Calculated properties

Task: estimate the r2SCAN result for Mg₂PtGa₃ [P6₃/mmc, hexagonal].
Answer: field gradient Vzz (Mg) 0.45 ×10²¹ V/m², field gradient's asymmetry (Mg) 0.00, quadrupole coupling size (Mg) 2.18 MHz, highest NQR line (Mg) 0.654 MHz, field gradient Vzz (Ga) -3.79 ×10²¹ V/m² and field gradient's asymmetry (Ga) 0.46

Q: What does r²SCAN+rVV10 give for LiPuI4 [P2/m]?
A: The sizes of spin moments (with spin-orbit coupling, Pu) is 4.73 μB.

Q: What does r²SCAN+rVV10 give for TaOI₂Br [C2/m, monoclinic]?
A: The electron mass (at 7° from the normal to the bc plane) is 3.5 m_e, the electron mass (at 7° from c) is 5.5 m_e and the electron mass (along b) is 7.1 m_e.

Task: estimate the r²SCAN+rVV10 result for Ga₂AlSb₃ [I-4m2, tetragonal].
Answer: hydrostatic bulk modulus 56.5 GPa

Q: What does r2SCAN give for Sc₂Ni₃Al [P6₃/mmc, hexagonal]?
A: The shear modulus is 64.7 GPa, the Young's modulus is 168 GPa, the Poisson ratio is 0.30, the density is 5.69 g/cm³, the hydrostatic bulk modulus is 137 GPa and the universal anisotropy index is 0.95.

Task: estimate the r2SCAN result for Fe₅Ni₅Cu₂ [C2/m, monoclinic].
Answer: net moment 1.50 μB/atom

Q: What does r²SCAN+rVV10 give for La₄SiAsTe₂ [P2/m, monoclinic]?
A: The resistivity times mean free path along worst axis is 34.8 ×10⁻¹⁶ Ω m².

Task: estimate the r2SCAN result for lead metagermanate [R-3, rhombohedral].
Answer: mean Bader charge (Pb) 1.41 e, mean Bader charge (Ge) 2.47 e and mean Bader charge (O) -1.29 e